| Crystal | Symmetry | Functional | Formation enthalpy [eV per atom] |
|---|---|---|---|
| Cr$_3$Rh$_4$Ga | I4/mmm | r2SCAN | -0.29 |
| PdGeSbO$_6$ | C2/c | r2SCAN | -1.23 |
| Ag$_7$Ga$_3$ | C2/m | r2SCAN | 0.03 |
| FrGdZnTe$_3$ | Cmcm | r2SCAN+rVV10 | -1.27 |
| TlAuUSe3 | Cmcm | r2SCAN+rVV10 | -0.93 |
| ordered Cs$_{1.5}$K$_{0.5}$MgCl$_4$ | P$\bar{3}$m1 | r2SCAN+rVV10 | -2.28 |
| YMg$_{16}$Al$_{12}$ | I$\bar{4}$3m | r2SCAN | -0.07 |
| LiTlCuF6 | P-31c | r2SCAN | -2.21 |
| La$_3$CTe$_2$ | C2/c | r2SCAN+rVV10 | -1.25 |
| Ba$_2$BiV$_3$O$_{11}$ | P2$_1$/c | r2SCAN | -2.72 |
| Cs$_2$AgPuBr$_6$ | C2/m | r2SCAN+U | -1.76 |
| Rb$_3$Cu$_2$PdF$_9$ | P$\bar{3}$m1 | r2SCAN | -2.28 |